When single-layer TiS$_{3}$ in contact with Pt(100) is calculated with r²SCAN+rVV10 with HSE06 band edges (remark: the sheet didn't stay whole; this method failed a lab check: a barrier's change between two contacts, against spectra), the Schottky barrier Φ$_{n}$ is 0.128 eV and the Schottky barrier Φ$_{p}$ is 0.988 eV.
When a SiGe (96.875% Ge)/SiSn (12.5% Sn) heterostructure on a (001) Si$_{0.5}$Ge$_{0.5}$ substrate is calculated with HSE06 with spin–orbit coupling, the conduction band offset (Si$_{0.875}$Sn$_{0.125}$ relative to Si$_{0.03125}$Ge$_{0.96875}$) is -0.399 eV, the valence band offset (Si$_{0.03125}$Ge$_{0.96875}$ relative to Si$_{0.875}$Sn$_{0.125}$) is 0.523 eV, the calculated energy gap of Si$_{0.03125}$Ge$_{0.96875}$ is 0.719 eV and the calculated energy gap of Si$_{0.875}$Sn$_{0.125}$ is 0.844 eV.
We ran r²SCAN+rVV10 on NdRhO$_{3}$(011) on a K$_{3}$P(0001) substrate and found that its interface separation energy is 1.86 J/m², its shortest nearest-neighbor distance across the interface is 2.16 Å and its interface dipole (ID) is 2.06 eV.
When an In$_{0.1875}$Al$_{0.375}$Ga$_{0.4375}$N/GaN heterostructure on a (10$\bar{1}$0) GaN substrate is calculated with HSE06 with spin–orbit coupling (remark: this method failed a lab check: barrier for holes), the valence band offset (In$_{0.1875}$Al$_{0.375}$Ga$_{0.4375}$N relative to GaN) is -0.100 eV.
When P63mc PbI2(0001) [4H polytype] on Fd-3m Ge(111) is calculated with r²SCAN+rVV10, the interface separation energy is 0.265 J/m², the shortest nearest-neighbor distance across the interface is 3.22 Å and the interface dipole (ID) is -0.496 eV.
When Fm-3m Pt(111) on R-3m Bi(0001), fit 4 is calculated with r²SCAN+rVV10, the interface separation energy is 1.72 J/m², the shortest nearest-neighbor distance across the interface is 2.64 Å and the ΔΦ (Pt relative to Bi) is 1.75 eV.
When an InAs/AlGaSb (6.25% Al) heterostructure on a (001) InAs substrate is calculated with HSE06 with spin–orbit coupling, the conduction band offset (Al$_{0.0625}$Ga$_{0.9375}$Sb relative to InAs) is 0.928 eV, the valence band offset (InAs relative to Al$_{0.0625}$Ga$_{0.9375}$Sb) is -0.576 eV, the calculated energy gap of InAs is 0.300 eV and the calculated energy gap of Al$_{0.0625}$Ga$_{0.9375}$Sb is 0.652 eV.
When the Cd/AlGaSb$_{2}$(001) interface is calculated with DFT-r2SCAN, the specific interface energy γ$_{i}$ is 0.438 J/m².
When a SnSe(010) [Cmcm]/tetragonal BaTiO$_{3}$(110) heterostructure, fit 2 is calculated with r²SCAN+rVV10 with HSE06 band edges, the valence band offset (SnSe relative to BaTiO$_{3}$) is 3.17 eV and the conduction band offset (SnSe relative to BaTiO$_{3}$) is 0.377 eV.
When trigonal SrAs$_{2}$O$_{6}$ in P$\bar{3}$1m, no. 162 is calculated with DFT-HSE06, the calculated energy band gap is 5.60 eV.
When CaWO$_{4}$(001) on a Si(110) substrate, fit 4 is calculated with r²SCAN+rVV10, the interface separation energy is 0.720 J/m², the shortest nearest-neighbor distance across the interface is 1.69 Å and the interface dipole (ID) is -1.36 eV.
We ran r²SCAN+rVV10 on ZrO$_{2}$(001) (baddeleyite type) with an Au(001) overlayer (remark: this method failed a lab check: a work of adhesion's change between two substrates) and found that its work of interfacial separation per unit area is 0.790 J/m², its interfacial work of adhesion (bounded above by 2γ of the metal) is 0.792 J/m² and its contact angle θ is 116 deg.
We ran r²SCAN+rVV10 on InNbO$_{4}$(010) on a Ca$_{2}$Al$_{2}$O$_{5}$(010) substrate and found that its interface separation energy is 1.91 J/m², its shortest nearest-neighbor distance across the interface is 1.84 Å and its interface dipole (ID) is -0.276 eV.
We ran r²SCAN+rVV10 on t-HfO$_{2}$(001) on a Ge$_{2}$Sb$_{2}$Te$_{5}$(0001) substrate, fit 2 and found that its interface separation energy is 0.325 J/m², its shortest nearest-neighbor distance across the interface is 3.28 Å and its interface dipole (ID) is 0.185 eV.
We ran r²SCAN+rVV10 with HSE06 band edges on single-layer Bi$_{2}$Te$_{3}$ in contact with Ta(100) (remark: the sheet didn't stay whole; this method failed a lab check: a barrier's change between two contacts, against spectra) and found that its Schottky barrier Φ$_{p}$ is 1.17 eV.
When CsCl(110) on a BaSnO$_{3}$(110) substrate is calculated with r²SCAN+rVV10, the interface separation energy is 0.842 J/m², the shortest nearest-neighbor distance across the interface is 2.90 Å and the interface dipole (ID) is -1.73 eV.
When a Se(10$\bar{1}$0)/MnPS$_{3}$(001) heterostructure is calculated with r²SCAN+rVV10 with HSE06 band edges, the valence band offset (Se relative to MnPS$_{3}$) is 1.29 eV and the conduction band offset (Se relative to MnPS$_{3}$) is -0.120 eV.
When body-centered cubic W(110) on a MgO(100) substrate, fit 2 is calculated with r²SCAN+rVV10 (remark: this method failed a lab check: work of separation), the interface separation energy is 0.868 J/m².
When CaCd(CO3)2 in R-3 is calculated with G0W0 with spin-orbit coupling, the calculated energy band gap is 6.70 eV.
We ran r²SCAN+rVV10 with HSE06 band edges on F-43m GaAs(110) on F-43m BP(110) and found that its valence band offset (GaAs relative to BP) is 0.0152 eV and its conduction band offset (GaAs relative to BP) is -0.629 eV.
When TaS$_{2}$(0001) on a CeO$_{2}$(111) substrate is calculated with r²SCAN+rVV10 (remark: this method failed a lab check: work of separation), the interface separation energy is 0.374 J/m².
When P63/mcm Y5Ge3(10-10) on Fm-3m TiC(100) is calculated with r²SCAN+rVV10, the interface separation energy is 2.20 J/m², the shortest nearest-neighbor distance across the interface is 2.35 Å and the ΔΦ (Y$_{5}$Ge$_{3}$ relative to TiC) is -1.57 eV.
We ran r²SCAN+rVV10 on monolayer HfS2 on Pt3Sn(111) and found that its unrelaxed work of separation W$_{sep}$ is 0.674 J/m², its vertical separation d$_{z}$ at the interface is 2.70 Å, its WF of the contact is 5.19 eV and its change in E$_{vac}$ after adding the 2D layer is 0.0413 eV.
We ran r²SCAN+rVV10 with HSE06 band edges on an AlN(10$\bar{1}$0)/Cu$_{3}$AsS$_{4}$(110) heterostructure and found that its valence band offset (AlN relative to Cu$_{3}$AsS$_{4}$) is -1.65 eV and its conduction band offset (AlN relative to Cu$_{3}$AsS$_{4}$) is 3.02 eV.